Calculated properties

Formula & Symmetry & Case & Functional & Remark & Isotropic component of the germanium-73 hyperfine tensor [MHz] & Anisotropic ⁷³Ge hyperfine coupling constant b (A∥ = a + 2b) [MHz] \\
\hline
zinc-blende SiGe & F-43m & interstitial Ge, an ordered alloy, charge +1, spin 1/2, about Cs symmetry, nucleus: Ge with 4 Ge at 2.44 to 2.60 Å and 1 Si at 2.47 Å, part of the defect, 2.47 Å from the atom with the most spin & r2SCAN on HSE06 geometries & this charge is never the stable one; the isotropic part lacks core polarization & -36.0 & -1.41 \\